Relaxed structures from a DFT study of an ordered monolayer of the amine C12H27N (R-NH2 → RNH2*, R = dodecyl) on bare Pd(111)

They can include metastable forms, forms that only their symmetry keeps from distorting, and reference structures, such as a clean host or a free molecule. Many lattices were held, and may come from another functional. Learned potentials proposed many of the starting structures, and made any amorphous part.

A slab (12 C, 27 H, 1 N and 12 Pd atoms), relaxed in rev-vdW-DF2 with the first 6 atoms held:
52
Lattice="-4.1264 2.3824 0 0 -4.7647 0 0 0 42" pbc="T T F"
Pd -2.751 -3.176 1
Pd 0 -3.176 1
Pd -1.375 -0.794 1
Pd -1.375 -3.97 3.246
Pd -2.751 -1.588 3.246
Pd 0 -1.588 3.246
Pd -1.388 -2.379 5.506
Pd -2.753 -0.017 5.515
Pd -0.021 -0.011 5.505
Pd -0.039 -3.181 7.768
Pd -2.786 1.579 7.756
Pd -1.42 -0.794 7.855
H -0.205 -1.37 10.005
N -1.134 -0.924 10.039
H -2.267 -2.646 10.293
H -1.016 0.037 10.376
C -2.08 -1.705 10.851
H -3.043 -1.162 10.857
H -0.618 -2.51 12.225
C -1.602 -2.002 12.272
H -2.767 0.958 12.479
H -1.432 -1.054 12.819
C -2.585 -2.874 13.048
H -3.565 -2.361 13.101
H -1.135 -3.731 14.409
C -2.12 -3.227 14.461
H -3.277 -0.277 14.633
H -1.951 -2.296 15.036
C -3.101 0.647 15.217
H -4.082 1.157 15.276
H -1.653 -0.233 16.562
C -2.634 0.277 16.624
H -3.79 -1.542 16.802
H -2.456 1.2 17.207
C -3.61 -0.616 17.383
H -0.466 -2.492 17.451
H -2.146 -1.485 18.719
C -3.129 -0.98 18.787
H -0.155 -0.417 18.982
H -2.95 -0.053 19.364
H -0.958 -3.741 19.612
C -4.103 -1.868 19.555
H -2.661 -2.737 20.924
C -3.641 -2.223 20.969
H -0.682 -1.646 21.148
H -3.47 -1.294 21.544
C -0.514 -0.716 21.72
H -1.489 -0.196 21.744
C -0.085 -1.056 23.146
H -3.246 0.79 23.158
H -0.828 -1.693 23.651
H -4.088 2.241 23.751

A slab (12 C, 27 H, 1 N and 12 Pd atoms), relaxed in rev-vdW-DF2 with the first 6 atoms held:
52
Lattice="-4.1264 2.3824 0 0 -4.7647 0 0 0 42" pbc="T T F"
Pd -2.751 -3.176 1
Pd 0 -3.176 1
Pd -1.375 -0.794 1
Pd -1.375 -3.97 3.246
Pd -2.751 -1.588 3.246
Pd 0 -1.588 3.246
Pd 0 -4.763 5.517
Pd -1.37 -2.397 5.501
Pd -2.762 -0.015 5.507
Pd -4.108 -0.825 7.847
Pd -1.373 -0.821 7.761
Pd -2.74 1.562 7.767
N -0.189 -3.015 10.028
H -1.037 -2.431 10.007
H -3.531 -0.051 10.342
H -1.105 -0.094 10.304
C -0.38 -4.22 10.851
H -3.553 -2.399 10.85
H -1.796 -3.349 12.229
C -0.863 -3.946 12.275
H -1.836 -1.094 12.482
H -0.125 -3.32 12.812
H -0.188 -1.054 13.113
C -1.125 -0.466 13.055
H -2.6 0.363 14.404
C -1.673 -0.241 14.463
H -2.664 -2.156 14.625
H -0.956 0.367 15.046
C -1.965 -1.535 15.218
H -1.032 -2.127 15.296
H -3.477 -0.718 16.532
C -2.544 -1.31 16.614
H -3.541 1.545 16.786
H -1.846 -0.686 17.204
C -2.837 -2.599 17.374
H -1.907 -3.196 17.456
H -0.216 -4.153 18.691
C -3.413 -2.367 18.771
H -0.289 -1.89 18.935
H -2.709 -1.748 19.36
C -3.705 1.104 19.524
H -2.775 0.506 19.586
C -0.136 -1.073 20.933
H -1.073 -0.487 20.879
H -1.12 -2.988 21.078
H -3.556 1.92 21.525
C -0.403 -2.385 21.665
H -3.593 -0.59 21.694
C -0.928 -2.194 23.087
H -1.879 -1.635 23.089
H -1.108 -3.161 23.584
H -0.21 -1.627 23.702

A slab (12 C, 27 H, 1 N and 12 Pd atoms), relaxed in rev-vdW-DF2 with the first 6 atoms held:
52
Lattice="-4.1264 2.3824 0 0 -4.7647 0 0 0 42" pbc="T T F"
Pd -2.751 -3.176 1
Pd 0 -3.176 1
Pd -1.375 -0.794 1
Pd -1.375 -3.97 3.246
Pd -2.751 -1.588 3.246
Pd 0 -1.588 3.246
Pd -1.377 -2.381 5.516
Pd -2.744 -0.016 5.501
Pd -0.009 -0.015 5.502
Pd -4.12 -0.829 7.763
Pd -1.367 -0.84 7.833
Pd -2.753 1.552 7.762
N -1.435 -0.562 10.006
H -2.294 0.006 10.046
H -0.633 0.055 10.174
H -2.23 -2.42 10.492
H -0.51 -2.231 10.85
C -1.488 -1.717 10.916
C -1.841 -1.361 12.361
H -2.821 -0.845 12.368
H -0.649 -4.323 12.517
H -1.988 -2.299 12.929
C -0.817 -0.493 13.085
H -3.967 1.365 13.107
C -1.251 -0.144 14.51
H -2.236 0.361 14.472
H -0.09 -3.095 14.689
H -1.415 -1.077 15.082
C -0.268 -4.022 15.267
H -3.414 -2.149 15.329
H -1.73 -3.158 16.607
C -0.745 -3.661 16.673
H -3.726 0.544 16.857
H -0.92 0.177 17.252
C -3.904 -0.381 17.438
H -2.919 -0.884 17.51
C -0.261 -2.398 18.841
H -1.244 -1.894 18.772
H -3.239 1.804 19.021
H -0.439 -3.323 19.421
C -3.414 0.878 19.602
H -2.431 0.372 19.661
H -0.731 -0.63 20.963
C -3.874 1.245 21.013
H -2.727 -1.7 21.173
H -4.04 0.322 21.599
H -1.901 -3.134 21.783
C -2.883 -2.628 21.754
H -0.164 -4.136 23.178
C -3.321 -2.28 23.175
H -2.587 -1.63 23.678
H -3.437 1.575 23.787

A slab (24 C, 54 H, 2 N and 28 Pd atoms), relaxed in rev-vdW-DF2 with the first 14 atoms held:
108
Lattice="-9.6282 2.3824 0 0 -4.7647 0 0 0 42" pbc="T T F"
Pd -5.502 -3.176 1
Pd -2.751 -3.176 1
Pd 0 -3.176 1
Pd -6.877 -0.794 1
Pd -4.126 -0.794 1
Pd -1.375 -0.794 1
Pd -8.253 1.589 1
Pd -1.375 -3.97 3.246
Pd -8.253 -1.588 3.246
Pd -5.502 -1.588 3.246
Pd -2.751 -1.588 3.246
Pd 0 -1.588 3.246
Pd -6.877 0.795 3.246
Pd -4.126 0.795 3.246
Pd -9.62 -2.375 5.511
Pd -6.865 -2.393 5.537
Pd -4.141 -2.386 5.49
Pd -1.362 -2.389 5.494
Pd -8.26 -0.006 5.519
Pd -5.514 0.01 5.517
Pd -2.755 -0.011 5.47
Pd -2.773 -3.182 7.71
Pd -4.127 -0.795 7.746
Pd -1.41 -0.788 7.742
Pd -0.019 -3.177 7.838
Pd -6.896 -0.782 7.789
Pd -8.277 1.593 7.793
Pd -5.541 -3.154 7.877
H -4.069 -3.574 9.844
N -5.035 -3.27 10.04
N -0.051 -3.156 10.022
H -1.346 -1.522 10.078
H -8.798 -0.298 10.245
H -9.601 -1.758 10.3
H -6.03 -0.314 10.3
H -2.103 -3.086 10.351
H -4.989 -2.322 10.427
C -1.217 -2.483 10.622
H -7.546 1.66 10.846
C -5.719 0.539 10.935
C -6.931 1.155 11.622
H -5.014 0.162 11.706
H -2.412 -0.481 11.948
H -7.543 0.332 12.036
C -1.156 -2.23 12.124
H -3.289 -1.946 12.408
H -6.041 -1.766 12.381
H -0.22 -1.694 12.369
C -2.348 -1.387 12.585
H -1.128 -3.186 12.683
C -6.586 -2.649 12.766
H -8.519 -1.674 12.85
H -5.89 -3.155 13.463
C -7.819 -2.182 13.542
H -3.44 0.829 13.845
H -8.362 1.694 13.92
C -2.261 -0.972 14.052
H -1.298 -0.451 14.223
H -4.371 -0.586 14.36
H -6.972 -0.357 14.356
C -3.403 -0.064 14.501
H -2.235 -1.875 14.692
C -7.504 -1.258 14.72
H -9.458 -0.327 14.811
H -6.8 -1.768 15.407
C -8.753 -0.833 15.498
H -4.435 -2.569 15.767
H -9.281 -1.738 15.859
C -3.271 0.382 15.957
H -2.3 -3.868 16.094
H -5.371 0.788 16.287
H -7.929 0.99 16.329
C -4.398 -3.463 16.421
H -3.234 -0.511 16.611
C -8.46 0.085 16.686
H -0.785 -1.367 16.761
H -7.76 -0.422 17.378
C -0.088 -1.879 17.452
H -5.408 -1.201 17.688
H -0.62 -2.785 17.803
C -4.256 -3.02 17.877
H -3.282 -2.508 18.011
H -6.356 -2.608 18.183
H -8.894 -2.446 18.297
C -5.384 -2.098 18.337
H -4.221 0.851 18.53
C -9.427 1.413 18.647
H -1.741 -0.017 18.736
H -8.73 0.899 19.337
C -1.052 -0.553 19.417
H -6.419 0.153 19.596
H -1.595 -1.459 19.749
C -5.27 -1.663 19.798
H -4.302 -1.149 19.957
H -7.375 -1.261 20.051
C -6.413 -0.748 20.237
H -0.217 -3.528 20.3
H -5.248 -2.559 20.449
C -0.755 -4.437 20.632
H -2.716 -3.487 20.754
H -0.059 -0.207 21.306
C -2.014 -4.039 21.402
C -6.33 -0.336 21.706
H -2.542 -0.163 21.783
H -5.385 0.19 21.92
H -7.158 0.335 21.987
H -1.777 -3.395 22.264
H -6.375 -1.217 22.367

A slab (24 C, 54 H, 2 N and 28 Pd atoms), relaxed in rev-vdW-DF2 with the first 14 atoms held:
108
Lattice="-9.6282 2.3824 0 0 -4.7647 0 0 0 42" pbc="T T F"
Pd -5.502 -3.176 1
Pd -2.751 -3.176 1
Pd 0 -3.176 1
Pd -6.877 -0.794 1
Pd -4.126 -0.794 1
Pd -1.375 -0.794 1
Pd -8.253 1.589 1
Pd -1.375 -3.97 3.246
Pd -8.253 -1.588 3.246
Pd -5.502 -1.588 3.246
Pd -2.751 -1.588 3.246
Pd 0 -1.588 3.246
Pd -6.877 0.795 3.246
Pd -4.126 0.795 3.246
Pd -6.877 -2.39 5.501
Pd -4.104 -2.382 5.499
Pd -1.377 -2.391 5.52
Pd -8.243 0.005 5.507
Pd -5.488 -0.007 5.483
Pd -2.737 0.013 5.517
Pd -9.611 2.374 5.505
Pd -5.47 -3.169 7.735
Pd -9.599 -0.783 7.765
Pd -6.83 -0.79 7.756
Pd -4.115 -0.786 7.77
Pd -1.351 -0.787 7.764
Pd -8.219 1.611 7.825
Pd -2.719 -3.16 7.861
N -2.977 -3.232 10.049
H -6.497 0.389 10.035
H -9.05 0.705 10.009
N -8.317 1.429 9.987
H -3.869 -3.743 10.098
H -3.147 -2.262 10.339
H -1.707 -0.088 10.309
H -8.716 -2.465 10.351
H -1.003 -3.286 10.717
C -7.113 0.998 10.729
C -1.919 -3.895 10.829
H -6.523 -2.864 10.97
H -8.057 -0.69 11.658
H -5.551 -0.876 11.952
C -7.439 0.178 11.971
C -2.235 -4.145 12.305
H -0.949 -1.11 12.406
H -3.185 0.055 12.386
C -6.187 -0.334 12.681
H -8.061 0.761 12.676
H -2.395 -3.183 12.833
H -0.162 -4.368 12.891
C -1.11 -0.172 12.976
H -5.585 0.528 13.034
H -7.081 -2.124 13.494
H -4.593 -2.261 13.916
C -6.509 -1.25 13.86
H -0.124 -2.298 14.425
C -1.354 -0.522 14.445
H -2.316 -1.062 14.54
C -5.274 -1.735 14.616
H -7.182 -0.723 14.563
H -8.898 1.543 14.944
H -1.464 -4.357 15.038
C -0.233 -1.38 15.037
H -4.708 -0.86 14.992
H -6.161 1.221 15.408
C -5.613 -2.658 15.786
H -3.684 -3.636 15.893
H -8.879 -1.196 16.406
H -6.314 -2.139 16.469
C -0.447 -1.779 16.497
C -4.388 -3.117 16.574
H -1.417 -2.303 16.597
H -7.988 0.235 16.94
H -3.845 -2.228 16.951
C -8.959 -0.29 17.04
H -0.527 -0.868 17.122
H -5.264 -0.163 17.374
C -4.729 0.731 17.748
H -2.794 -0.229 17.872
H -7.972 -2.516 18.383
H -5.44 1.249 18.421
C -9.158 -0.71 18.496
C -3.502 0.294 18.546
H -0.502 -3.612 18.599
H -2.965 -3.573 18.909
H -7.07 -1.091 18.916
C -8.042 -1.613 19.021
H -9.227 0.194 19.133
H -4.374 -1.507 19.373
C -3.831 -0.611 19.733
H -1.907 -1.586 19.837
H -4.532 -0.086 20.413
H -7.037 0.931 20.361
C -8.232 -2.037 20.478
C -2.595 -1.051 20.518
H -9.199 2.199 20.584
H -6.142 -2.403 20.885
H -2.046 -0.154 20.861
C -7.106 -2.931 20.999
H -8.307 -1.135 21.116
H -3.47 -2.845 21.402
C -2.929 -1.937 21.718
H -2.022 -2.256 22.255
H -3.573 -1.402 22.436
C -7.295 1.42 22.458
H -8.247 0.883 22.6
H -6.483 0.761 22.803
H -7.312 -2.463 23.119

A slab (24 C, 54 H, 2 N and 28 Pd atoms), relaxed in rev-vdW-DF2 with the first 14 atoms held:
108
Lattice="-9.6282 2.3824 0 0 -4.7647 0 0 0 42" pbc="T T F"
Pd -5.502 -3.176 1
Pd -2.751 -3.176 1
Pd 0 -3.176 1
Pd -6.877 -0.794 1
Pd -4.126 -0.794 1
Pd -1.375 -0.794 1
Pd -8.253 1.589 1
Pd -1.375 -3.97 3.246
Pd -8.253 -1.588 3.246
Pd -5.502 -1.588 3.246
Pd -2.751 -1.588 3.246
Pd 0 -1.588 3.246
Pd -6.877 0.795 3.246
Pd -4.126 0.795 3.246
Pd -9.627 -2.377 5.516
Pd -6.872 -2.39 5.481
Pd -4.116 -2.375 5.518
Pd -1.363 -2.397 5.511
Pd -8.258 -0.005 5.496
Pd -5.494 -0.003 5.495
Pd -2.76 -0.014 5.519
Pd -6.871 -0.809 7.746
Pd -5.507 -3.178 7.759
Pd -2.735 -3.184 7.776
Pd -9.602 -0.832 7.837
Pd -4.116 -0.783 7.841
Pd -1.362 -0.81 7.765
Pd -8.218 1.567 7.757
H -5.427 -1.214 9.998
N -4.504 -0.756 9.987
N -9.515 -0.586 10.003
H -0.658 -2.292 10.061
H -8.636 -0.071 10.135
H -4.636 0.232 10.237
H -3.287 -2.405 10.329
H -0.636 -0.096 10.487
H -7.811 -2.745 10.68
C -3.526 -1.448 10.836
H -2.597 -0.853 10.819
C -0.049 -4.065 10.981
C -8.36 -2.243 11.505
H -0.637 -3.701 11.845
H -7.716 -1.408 11.848
H -4.945 -2.249 12.261
C -3.976 -1.713 12.272
H -9.218 0.707 12.324
H -2.766 -3.483 12.395
H -6.716 0.522 12.704
C -8.624 1.57 12.678
H -4.145 -0.759 12.811
C -2.922 -2.557 12.985
H -1.953 -2.02 12.963
C -7.383 1.058 13.41
H -9.27 2.087 13.416
H -6.8 -2.845 13.788
H -8.3 -0.741 14.193
C -3.24 -2.95 14.424
H -2.037 0.023 14.355
H -4.215 -3.472 14.461
C -7.752 0.14 14.579
H -5.837 -0.862 14.769
C -2.154 -3.853 15.009
H -1.18 -3.324 14.973
H -3.351 -2.043 15.049
H -8.468 0.671 15.239
C -6.563 -0.332 15.417
H -6.026 0.55 15.819
H -7.496 -2.134 16.177
H -1.223 -1.347 16.312
C -2.424 0.447 16.437
H -3.398 -0.079 16.474
C -6.973 -1.242 16.577
H -5.054 -2.219 16.821
H -0.357 0.058 16.944
C -1.331 -0.47 16.981
H -2.53 -3.436 17.099
H -7.715 -0.714 17.208
C -5.799 -1.691 17.449
H -5.281 -0.799 17.85
H -6.725 1.271 18.212
H -0.39 -2.742 18.287
H -2.568 -1.478 18.441
C -1.595 -0.95 18.407
C -6.214 -2.594 18.61
H -4.295 -3.563 18.877
H -9.157 1.048 18.918
C -0.5 -1.864 18.954
H -1.706 -0.072 19.073
H -6.966 -2.068 19.231
C -5.043 -3.026 19.493
H -4.526 -2.126 19.881
H -9.193 -1.75 20.28
H -5.972 -0.046 20.28
H -1.737 -2.874 20.414
C -0.768 -2.34 20.381
C -5.458 0.853 20.668
C -9.298 -0.866 20.937
H -8.33 -0.333 20.889
H -0.883 -1.462 21.044
H -3.526 -0.122 20.958
H -6.206 1.39 21.282
C -4.277 0.434 21.545
H -3.774 -3.451 21.979
H -0.901 -4.232 22.448
C -9.567 -1.315 22.372
H -4.596 -0.214 22.377
H -8.779 -1.99 22.743
H -9.617 -0.451 23.054

A slab (12 C, 27 H, 1 N and 16 Pd atoms), relaxed in rev-vdW-DF2 with the first 8 atoms held:
56
Lattice="2.7509 4.7647 0 -2.7509 4.7647 0 0 0 42" pbc="T T F"
Pd 0 1.589 1
Pd -1.375 3.971 1
Pd 1.376 3.971 1
Pd 0 6.354 1
Pd 0 3.177 3.246
Pd -1.375 5.559 3.246
Pd 1.376 5.559 3.246
Pd 0 7.942 3.246
Pd -2.743 4.761 5.5
Pd 0.005 4.775 5.519
Pd -1.368 7.141 5.508
Pd 1.374 7.139 5.515
Pd 0.014 1.572 7.776
Pd -1.361 3.953 7.778
Pd 1.392 3.955 7.759
Pd 0.027 6.324 7.853
H -1.181 6.986 9.948
N -0.233 6.583 9.993
H 0.414 7.34 10.245
H -0.632 4.585 10.463
H 1.838 4.833 10.495
C -0.172 5.464 10.954
C 1.252 5.146 11.385
H -0.778 5.709 11.849
H 1.733 6.071 11.769
H 0.849 3.134 12.08
H 0.595 8.234 12.287
C 1.27 4.079 12.481
C -0.1 8.574 13.079
H 0.586 4.385 13.297
H -2.429 4.762 13.457
H -0.577 6.607 13.85
H -0.822 2.13 14
C -0.125 7.551 14.214
C 1.253 7.25 14.803
H -0.796 7.912 15.017
H -1.048 3.425 15.182
H 0.761 5.28 15.55
H -2.238 5.54 15.726
C 1.215 6.218 15.93
C -0.162 1.143 16.524
H 0.54 6.574 16.731
H 0.295 2.083 16.895
H 2.077 3.95 17.292
H -0.919 4.193 17.465
C 2.541 4.887 17.661
C -1.592 4.569 18.261
H 1.87 5.259 18.46
H -1.127 5.505 18.631
H 0.635 7.383 19.03
H 0.41 2.848 19.218
C -1.648 3.55 19.401
C -0.273 3.236 19.991
H 0.433 8.695 20.194
H 0.191 4.142 20.415
H -0.335 2.485 20.793

A slab (12 C, 27 H, 1 N and 16 Pd atoms), relaxed in rev-vdW-DF2 with the first 8 atoms held:
56
Lattice="-5.5019 0 0 0 -4.7647 0 0 0 42" pbc="T T F"
Pd -2.751 -3.176 1
Pd 0 -3.176 1
Pd -4.126 -0.794 1
Pd -1.375 -0.794 1
Pd -4.126 -3.97 3.246
Pd -1.375 -3.97 3.246
Pd -2.751 -1.588 3.246
Pd 0 -1.588 3.246
Pd -4.137 -2.398 5.504
Pd -1.367 -2.397 5.519
Pd -2.755 -0.013 5.484
Pd -0.007 -0.003 5.509
Pd -4.131 -0.801 7.749
Pd -2.772 -3.178 7.763
Pd -0.034 -3.164 7.848
Pd -1.415 -0.792 7.766
H -4.365 -3.927 9.926
N -5.292 -3.477 9.978
H -0.482 -4.203 10.197
H -1.646 -1.415 10.389
H -4.678 -1.576 10.58
C -5.307 -2.393 10.977
C -1.215 -1.908 11.288
H -1.866 -2.785 11.485
H -4.834 -2.749 11.916
H -3.099 -4.731 12.097
H -0.582 -0.105 12.327
C -1.229 -0.987 12.509
C -2.62 -0.516 12.933
H -3.262 -1.398 13.122
H -0.76 -1.515 13.365
H -4.507 -3.449 13.885
H -1.975 -3.498 13.983
C -2.585 -4.401 14.184
C -3.964 -3.981 14.691
H -4.567 -0.119 14.911
H -2.053 -0.18 14.991
H -0.304 -2.099 15.612
H -3.288 -2.198 15.717
C -3.908 -3.09 15.932
C -5.286 -2.645 16.424
H -0.407 -3.536 16.633
H -3.384 -3.63 16.745
H -1.609 -0.739 17.35
H -4.597 -0.876 17.465
C -5.229 -1.761 17.671
C -1.102 -1.304 18.158
H -1.738 -2.19 18.348
H -4.717 -2.312 18.485
H -2.951 -4.18 19.121
H -0.413 -4.32 19.229
C -1.047 -0.442 19.42
C -2.428 -4.762 19.9
H -3.064 -0.866 20.141
H -0.54 -1.009 20.223
H -2.364 -4.132 20.801

A slab (12 C, 27 H, 1 N and 16 Pd atoms), relaxed in rev-vdW-DF2 with the first 8 atoms held:
56
Lattice="2.7509 4.7647 0 -2.7509 4.7647 0 0 0 42" pbc="T T F"
Pd 0 1.589 1
Pd -1.375 3.971 1
Pd 1.376 3.971 1
Pd 0 6.354 1
Pd 0 3.177 3.246
Pd -1.375 5.559 3.246
Pd 1.376 5.559 3.246
Pd 0 7.942 3.246
Pd 0.001 4.774 5.519
Pd -1.37 7.137 5.506
Pd 1.373 7.138 5.513
Pd 0.004 9.522 5.498
Pd 0.004 1.559 7.774
Pd -1.374 3.944 7.773
Pd 1.376 3.943 7.758
Pd 0.003 6.306 7.854
H 0.091 7.708 9.931
N -0.054 6.689 9.996
H -1.032 6.533 10.268
H 1.874 6.02 10.445
H 0.414 4.016 10.521
C 0.89 6.076 10.95
C 0.449 4.691 11.402
H -0.587 4.747 11.798
H 1 6.731 11.838
H -0.35 8.811 12.087
H 0.878 2.044 12.326
C 1.375 4.153 12.495
C 0.928 2.825 13.109
H 1.454 4.906 13.304
H -0.108 2.933 13.489
H 0.128 7.053 13.884
H -1.345 5.005 14.048
C -0.917 7.12 14.248
C -1.326 5.773 14.846
H -0.907 7.887 15.046
H 0.385 1.077 15.224
H 0.635 5.251 15.598
H -0.805 3.19 15.778
C -0.406 5.31 15.976
C -0.8 3.959 16.575
H -0.392 6.076 16.775
H -1.843 4.012 16.947
H 1.162 3.46 17.341
H -0.26 1.384 17.518
C 0.118 3.508 17.712
C -0.268 2.157 18.312
H 0.118 4.276 18.509
H 1.438 6.968 18.677
H -1.064 6.433 19.095
H -2.493 4.339 19.281
C 0.643 1.715 19.459
C -2.509 5.129 20.05
H 0.632 2.488 20.249
H 1.97 5.166 20.462
H -1.833 4.822 20.863
